Computed values

1. LiAg2(BF4)F2 [P1]: r2SCAN effective mass of electrons at an angle of 6° to [1−10] 0.63 m₀, effective mass of electrons at an angle of 25° to [11−1] 0.87 m₀, electron effective mass along a direction 12° from [001] 1.0 m₀
2. S5 Ti1 U2 [Pnma]: r2SCAN partial DOS of U 6d states at EF per eV and U atom 0.067, partial DOS of U 5f states at EF per eV and U atom 0.52, partial DOS of Ti 3d states at EF per eV and Ti atom 0.47, partial DOS of S 3p states at EF per eV and S atom 0.028